Simulation summary

Ba3W2O9 (R-3c); r2SCAN, of the electrons alone, at long wavelengths; refractive index anisotropy (Δn): 0.026; RI: 1.978
Sc2IrO6 (#136); r2SCAN meta-GGA; MFP below which phonons contribute 50% of κ_lat at 300 K (r²SCAN, BTE): 66.0 nm; four-phonon scattering rate of heat-carrying phonons normalized to their total rate at 300 K (Boltzmann equation, r2SCAN functional): 4.1 %
NaSc2PS2 (#164); G₀W₀@r2SCAN; electron Fermi-surface complexity factor from one-shot GW: 5.1; minimum eigenvalue of the G0W0 electron effective mass tensor: 0.38 m0; G0W0 electron effective mass along the heaviest direction: 0.90 m0; assured n-type complexity factor calculated with G0W0: 5.1; assured G0W0 electron DOS effective mass: 1.41 m0
Ti5O9 (#2); r2SCAN+U, with HSE06's ε∞; highest optical phonon frequency for q → 0 including the nonanalytic term: 827 cm⁻¹; greatest of the three principal refractive indices: 3.01
Al2SnTe4 (#79); r2SCAN meta-GGA; G-modulus: 15 GPa; E: 37 GPa
RbSn16Si3Sb3 (#160); r2SCAN meta-GGA; theoretical band-gap energy: 0.3 eV
jacutingaite-type HgPd2Se3; r2SCAN meta-GGA; magnetic moment: 0.0 μB per atom
Ti3Ru2OsP3 (Cm), (21-1) surface; r2SCAN+rVV10; surface energy γ: 2.3 J/m^2